DFT results

| formula | symmetry | case | theory | remark | result |
|---|---|---|---|---|---|
| tetragonal BaAgGaSn2 | I-4m2, No. 119 | - | PET-MAD-S 1.6 (machine-learned potential) | without LO-TO splitting | highest-frequency Γ mode without LO–TO splitting 160 cm-1 |
| tetragonal Ta4Au | I4/m, No. 87 | - | HISS | - | density of electronic states g(E) within roughly 0.2 eV on either side of the Fermi level 0.655 states/eV per atom |
| tetragonal ordered Ag2Te0.5Se0.5 | P4mm, No. 99 | - | optB88-vdW | - | E_f 0.05 eV per atom |
| AgAl7 | P2/m | - | HSE06 | - | lowest optical-branch frequency at the BZ center (negative for an imaginary mode) 70.57 cm-1 |
| SrCaLa2Au | P4/mmm | - | HSE06 | without LO-TO splitting | highest-frequency Γ mode without LO–TO splitting 201 cm-1 |
| cubic Cu6SnSb | Fm-3m, No. 225 | at the lattice parameters of Rh6SnSb | r2SCAN | - | λep 0.478; average distance an electron travels between collisions at room temperature 8.739 nm |
| Cd3ZnO4 | P-43m | - | WC | - | average volume per atom 15.1 Å³/atom |
| tetragonal ScAuAg | I4mm, No. 107 | uniaxial strain ∥ [110]: +2% | PBEsol | without LO-TO splitting | highest-frequency Γ mode without LO–TO splitting 224 cm-1 |
| orthorhombic Ga2S2Se | Imm2, No. 44 | - | HLE16 | - | calculated bandgap 1.33 eV |
| orthorhombic PtPd2Cu | Cmmm, No. 65 | - | HISS | - | calculated bandgap 0.00 eV |
| orthorhombic CaYGe2 | Amm2, No. 38 | - | PBEsol | - | bulk resistivity at room temperature 39.3 μΩ-cm |
| orthorhombic OsPt5 | Cmmm, No. 65 | - | MACE-MPA-0 (machine-learned potential) | - | lowest optical-branch frequency at the BZ center (negative for an imaginary mode) 94.82 cm-1 |